Computed values

* Sr2CuGa in R3m: PBEsol D(E) averaged from about 0.2 eV below to about 0.2 eV above E_F 0.834 states/eV per atom, average v_F 2.927 10⁵ m/s
* hexagonal Nb4AlC2As in P-6m2, (11-20) face, 6.4 Å slab: r2SCAN D(E) averaged from about 0.2 eV below to about 0.2 eV above E_F 0.607 states/eV per atom
* orthorhombic TaNb3O8 in Immm, (001) face, 7.0 Å slab: HSE06 (remark: doubtful: the cell may not be fully relaxed) D(E) averaged from about 0.2 eV below to about 0.2 eV above E_F 0.436 states/eV per atom
* Ta3W2Ru in P4/mmm: PBEsol D(E) averaged from about 0.2 eV below to about 0.2 eV above E_F 0.545 states/eV per atom, modulus of rigidity (Hill average) 99.68 GPa, Young's modulus E in the Hill approximation 266.2 GPa, C11 413.5 GPa, C12 215.3 GPa, C13 181.0 GPa
* orthorhombic W3CrB4 in Imm2, (100) face, 4.6 Å slab: HSE06 D(E) averaged from about 0.2 eV below to about 0.2 eV above E_F 0.325 states/eV per atom, spin polarization near E_F -12.39 %, max. atomic spin moment m_s 3.159 μ_B
* trigonal Y2HfN3 in P-3m1: r²SCAN+SOC D(E) averaged from about 0.2 eV below to about 0.2 eV above E_F 0.177 states/eV per atom
* tetragonal Au8Ge in I4/mmm, (110) face, 18.5 Å slab: HSE06 D(E) averaged from about 0.2 eV below to about 0.2 eV above E_F 0.284 states/eV per atom
* orthorhombic TiTaMo4 in Cmmm, (100) face, 4.4 Å slab: v2-sregTM D(E) averaged from about 0.2 eV below to about 0.2 eV above E_F 1.548 states/eV per atom
* Y2CuGa, (110)-oriented film, thickness ≈ 7 Å, Al substituted for the outermost Ga: rev-vdW-DF2 D(E) averaged from about 0.2 eV below to about 0.2 eV above E_F 0.734 states/eV per atom
* tetragonal Ni7Al in I4/mmm: r²SCAN+rVV10 D(E) averaged from about 0.2 eV below to about 0.2 eV above E_F 0.961 states/eV per atom, spin polarization near E_F -59.27 %, max. atomic spin moment m_s 0.752 μ_B
* TaPtSe3Te in Cm: LDA D(E) averaged from about 0.2 eV below to about 0.2 eV above E_F 0.558 states/eV per atom
* rhombohedral Ru2Co3Ni2 in R3m, (11-20) face, 6.4 Å slab: PBEsol D(E) averaged from about 0.2 eV below to about 0.2 eV above E_F 1.448 states/eV per atom, spin polarization near E_F -30.67 %, max. atomic spin moment m_s 1.779 μ_B